Calculated properties

compound, case, functional, F–Ge distance to the 2 nearest Ge neighbors [Å], longitudinal force constant ΦL(F–Ge) for the 2 Ge atoms nearest to F [eV/Å²], interatomic distance r(F–Ge) to the 3rd closest Ge atom [Å], F–Ge stretching force constant for the 3rd nearest Ge atom [eV/Å²], distance between F and its nearest O neighbour [Å], radial force constant of the shortest F–O pair [eV/Å²]
argutite (GeO2), "O-site F (F_O), q = +1", HSE06, 2.01, 0.9, 2.07, -1.2, 2.40, 6.0